Calculations on CaZnOS (P3m1) with r2SCAN yield an atomic volume of 17 Å^3/atom. Calculations on SrZnGe (No. 194) with r2SCAN yield an atomic volume of 24 Å^3/atom. Calculations on KMgBrCl2 (No. 123) with r2SCAN yield an atomic volume of 26 Å^3/atom. With r2SCAN, we obtain for Al3B2P5O20 (No. 1) an atomic volume of 13 Å^3/atom. With HSE06, we obtain for TiSiO4 (I41md) an atomic volume of 9 Å^3/atom. With PBE, we obtain for LiMn2Ge (Cmcm) an atomic volume of 13 Å^3/atom. With r²SCAN+U, we obtain for Fr3CrF5 (No. 127) an atomic volume of 23 Å^3/atom. With r2SCAN, we obtain for ScMgGa (No. 189) an atomic volume of 21 Å^3/atom. Calculations on Rb2MgHgF6 (No. 225) with PBE0 yield an atomic volume of 16 Å^3/atom. Calculations on lithium gallium telluride (No. 33) with r²SCAN+rVV10 yield an atomic volume of 30 Å^3/atom. With r2SCAN, we obtain for MnFeO3 (No. 62) an atomic volume of 11 Å^3/atom. With PBE, we obtain for NdPtSb (No. 216) an atomic volume of 26 Å^3/atom.